| Formula | Case | Theory | Remark | Result |
|---|---|---|---|---|
| hydroxylated α-Al2O3(0001), with 15.3 bridging OH per nm² | C atom (bonded to 2 H, C and Ga; one of 3 alike) of intact adsorbed GaEt3, coverage 0.73 per nm² | r²SCAN+rVV10 | - | C-H bond distance 1.10 angstrom; bonded C–C distance 1.54 angstrom; C-Ga bond distance 2.01 angstrom; vertical distance above the highest heavy atom of the adsorbate-free surface 2.8 angstrom |
| gaseous 1-ethylcyclopentadiene (EtCpH) | C atom (bonded to 3 H and C), isolated molecule | r²SCAN+rVV10 | - | C-H bond distance 1.09 angstrom; bonded C–C distance 1.52 angstrom |
| bare Ru(0001) | C atom (bonded to 3 H and O; one of 4 alike) of intact adsorbed Hf(OMe)4, coverage 0.99 per nm² | r²SCAN+rVV10 | - | C-H bond distance 1.09 angstrom; C-O bond distance 1.40 angstrom; vertical distance above the highest heavy atom of the adsorbate-free surface 4.8 angstrom |
| α-cristobalite SiO2(101) with 4.9 single silanols per nm² | C atom (in a molecule with no bond to the surface; bonded to 3 H and Si; one of 3 alike) of intact adsorbed SiMe3(OEt), coverage 0.61 per nm² | r²SCAN+rVV10 | - | C-H bond distance 1.09 angstrom; C-Si bond distance 1.86 angstrom; vertical distance above the highest heavy atom of the adsorbate-free surface 1.9 angstrom |
| bare a-InGaZnO$_{4}$ | C atom (bonded to 2 H, C and In; one of 2 alike) of intact adsorbed InEt3, coverage 0.86 per nm² | r²SCAN+rVV10 | one small patch, and a learned potential made the glass; at best metastable, as a reacted form is lower | C-H bond distance 1.09 angstrom; bonded C–C distance 1.53 angstrom; C-In bond distance 2.18 angstrom; vertical distance above the highest heavy atom of the adsorbate-free surface 2.9 angstrom |
| pristine CoSi$_{2}$(111) terminated by a complete Si–Co–Si triple layer | C atom (in C2H5; bonded to 3 H and C) of reacted GaEt3 (split into C4H10Ga (on Co and Si) and C2H5 (on Si)), coverage 0.91 per nm² | r²SCAN+rVV10 | other products may be lower | C-H bond distance 1.09 angstrom; bonded C–C distance 1.52 angstrom; vertical distance above the highest heavy atom of the adsorbate-free surface 2.7 angstrom |
| gaseous tetrakis(diethylamido)hafnium (Hf(NEt2)4) | C atom (bonded to 2 H, N and C; one of 8 alike), isolated molecule | r²SCAN+rVV10 | - | C-H bond distance 1.10 angstrom; C-N bond distance 1.46 angstrom; bonded C–C distance 1.53 angstrom |
| Si$_{3}$N$_{4}$(0001) (β phase, NH$_{2}$: 6.0 nm⁻², NH: 6.0 nm⁻²) | C atom (in C3H7Cl2Si; bonded to 2 H, C and Si) of the adsorbed product of the step N-H* + Si(nPr)Cl3 → N-Si(nPr)Cl2* + HCl, coverage 0.67 per nm² | r²SCAN+rVV10 | the product may have lower forms | C-H bond distance 1.10 angstrom; bonded C–C distance 1.53 angstrom; C-Si bond distance 1.85 angstrom; vertical distance above the highest heavy atom of the adsorbate-free surface 2.5 angstrom |